| compound | space group | method | heat of formation [eV per atom] |
|---|---|---|---|
| tetragonal ordered Zr$_{0.75}$Ti$_{0.25}$N | I4/mmm | PET-OMAD-S (machine-learned potential) | -1.92 |